## Se0.9Sb0.1 glass
r2SCAN+rVV10 results
mean coordination: 2.110
formation energy: 0.023 eV/atom

## Ge5Sb24Se53.2Te17.8 glass
a learned potential results
mean coordination: 2.495

## amorphous Sb30As6Se64
r2SCAN+rVV10 results
mean coordination: 2.420

## S9Sb14Se64Te13 glass
r2SCAN+rVV10 results
mean coordination: 2.175
formation energy: 0.004 eV/atom

## amorphous Sb11Se89
r2SCAN+rVV10 results
mean coordination: 2.109
formation energy: 0.016 eV/atom

## S31.9Sb18Se33.1Si17 glass
a learned potential results
remark: the network and its density may be an artifact of the potential
mean coordination: 2.554

## S60Sb22Se18 glass
r2SCAN+rVV10 results
mean coordination: 2.245
formation energy: -0.063 eV/atom

## Sb27Se38Te35 glass
r2SCAN+rVV10 results
mean coordination: 2.425

## S20Sb24Se28Te28 glass
r2SCAN+rVV10 results
mean coordination: 2.340

## S71Sb18Si11 glass
a learned potential results
remark: the network and its density may be an artifact of the potential
mean coordination: 2.406

## amorphous Sb25Se75
r2SCAN+rVV10 results
mean coordination: 2.285

## As13Sb10Se77 glass
a learned potential results
remark: the network and its density may be an artifact of the potential
mean coordination: 2.250

## Ge12Sb12Se76 glass
a learned potential results
mean coordination: 2.376

## amorphous Sb7Se84S9
r2SCAN+rVV10 results
mean coordination: 2.080
formation energy: 0.042 eV/atom

## amorphous Sb16S66.4Se17.6
a learned potential results
remark: the network and its density may be an artifact of the potential
mean coordination: 2.171

## B22Cu56P22 glass
r²SCAN results
remark: a learned potential made the glass
mean coordination: 9.128
mean bond length: 2.378 Å